With HSE06 on r2SCAN geometries, we obtain for an O vacancy (charge +1; the missing O was bonded to 2 In and 2 Ga; nearest metals Ga at 1.9 Å, In at 2.3 Å, Ga at 2.5 Å, In at 2.8 Å and In at 3.6 Å) in amorphous In-Ga-Zn oxide (In:Ga:Zn = 2:3:1) (remark: not checked against measurements; a learned potential made the glass; it may ionize in a larger cell; this form is never the stable one in HSE06) an RMS field spread σ_B of the whole In, Ga and H EPR hyperfine pattern about its center of gravity of 80.4 mT, an rms width of the whole ESR spectrum from In, Ga and H hyperfine coupling with the dominant nucleus omitted of 38.7 mT and a spin participation ratio (as a fraction of a cell of about 170 atoms) of 0.034.

With HSE06 on r2SCAN geometries, we obtain for an O vacancy holding one H (charge 0; as H on metal; the missing O was bonded to 1 In and 3 Zn; nearest metals In at 1.6 Å, Zn at 2.2 Å, Zn at 2.3 Å, Zn at 3.0 Å and In at 3.2 Å) in amorphous InGaZnO4 (remark: not checked against measurements; a learned potential made the glass; it may ionize in a larger cell; this form is never the stable one in HSE06) an RMS field spread σ_B of the whole In, Ga and H EPR hyperfine pattern about its center of gravity of 464.9 mT, an rms width of the whole ESR spectrum from In, Ga and H hyperfine coupling with the dominant nucleus omitted of 21.7 mT and a spin participation ratio (as a fraction of a cell of about 170 atoms) of 0.041.

Calculations on an O vacancy (charge +1; the missing O was bonded to 3 In; nearest metals In at 2.1 Å, In at 2.2 Å, In at 2.6 Å, In at 3.3 Å and Zn at 3.5 Å) in amorphous In-Ga-Zn-O (In:Ga:Zn = 2:1:2) with r2SCAN meta-GGA (remark: not checked against measurements; a learned potential made the glass; this form is never the stable one in HSE06) yield an RMS field spread σ_B of the whole In, Ga and H EPR hyperfine pattern about its center of gravity of 314.0 mT, an rms width of the whole ESR spectrum from In, Ga and H hyperfine coupling with the dominant nucleus omitted of 46.8 mT and a spin participation ratio (as a fraction of a cell of about 160 atoms) of 0.050.

Calculations on an O vacancy (charge +1; the missing O was bonded to 2 In and 1 Ga; nearest metals In at 2.1 Å, In at 2.3 Å, Ga at 3.3 Å, In at 3.4 Å and In at 3.6 Å) in amorphous indium gallium oxide with an atomic In:Ga ratio of 1:1 with r2SCAN meta-GGA (remark: not checked against measurements; a learned potential made the glass; it may ionize in a larger cell; this form is never the stable one in HSE06) yield an RMS field spread σ_B of the whole In, Ga and H EPR hyperfine pattern about its center of gravity of 480.0 mT, an rms width of the whole ESR spectrum from In, Ga and H hyperfine coupling with the dominant nucleus omitted of 60.0 mT and a spin participation ratio (as a fraction of a cell of about 180 atoms) of 0.041.

Calculations on an O vacancy holding one H (charge 0; with one electron trapped on metals) in amorphous gallium zinc oxide with an atomic Ga:Zn ratio of 5:1 with HSE06 on r2SCAN geometries (remark: not checked against measurements; a learned potential made the glass; such forms are almost never the stable ones; some sites may ionize in a larger cell; some sites aren't minima in HSE06) yield an average overall EPR linewidth (standard deviation) from In, Ga and H hyperfine interactions for 21 sites of 96.3 mT, a SD of the complete ESR hyperfine pattern from In, Ga and H (minimum of 21 sites) of 44.5 mT, a second-moment width √M_2 of the whole EPR spectrum from In, Ga and H hyperfine couplings (highest of 21 sites) of 195.3 mT and a site-to-site scatter (1σ, 21 sites) in the standard deviation of the entire EPR pattern arising from In, Ga and H hyperfine interactions of 44.7 mT.

With HSE06 on r2SCAN geometries, we obtain for an O vacancy holding one H (charge 0; as H on metal; the missing O was bonded to 3 Ga; nearest metals Ga at 1.6 Å, Ga at 2.0 Å, Ga at 2.1 Å, Ga at 3.3 Å and Ga at 3.4 Å) in glassy Ga2O3 (remark: not checked against measurements; a learned potential made the glass; this form is never the stable one in HSE06) an RMS field spread σ_B of the whole In, Ga and H EPR hyperfine pattern about its center of gravity of 83.2 mT, an rms width of the whole ESR spectrum from In, Ga and H hyperfine coupling with the dominant nucleus omitted of 38.5 mT and a spin participation ratio (as a fraction of a cell of about 180 atoms) of 0.045.

With r2SCAN meta-GGA, we obtain for an O vacancy holding one H (charge 0; as H on metal; the missing O was bonded to 2 In and 2 Zn; nearest metals Zn at 1.9 Å, Zn at 2.1 Å, In at 2.1 Å, In at 2.3 Å and In at 3.7 Å) in amorphous In-Ga-Zn oxide (In:Ga:Zn = 5:1:6) (remark: not checked against measurements; a learned potential made the glass; this form is never the stable one in HSE06) an RMS field spread σ_B of the whole In, Ga and H EPR hyperfine pattern about its center of gravity of 212.5 mT, an rms width of the whole ESR spectrum from In, Ga and H hyperfine coupling with the dominant nucleus omitted of 114.4 mT and a spin participation ratio (as a fraction of a cell of about 160 atoms) of 0.073.

Calculations on an O vacancy (charge +1; the missing O was bonded to 4 In; nearest metals In at 2.1 Å, In at 2.2 Å, In at 2.6 Å, In at 2.6 Å and In at 3.7 Å) in amorphous In-Ga-Zn oxide (In:Ga:Zn = 3:1:1) with r2SCAN meta-GGA (remark: not checked against measurements; a learned potential made the glass; it may ionize in a larger cell; this form is never the stable one in HSE06) yield an RMS field spread σ_B of the whole In, Ga and H EPR hyperfine pattern about its center of gravity of 249.7 mT, an rms width of the whole ESR spectrum from In, Ga and H hyperfine coupling with the dominant nucleus omitted of 93.3 mT and a spin participation ratio (as a fraction of a cell of about 170 atoms) of 0.086.